## Mn4CrTe8 [C2/m]
r2SCAN+rVV10 results
computed Eg (with SOC): 0.00 eV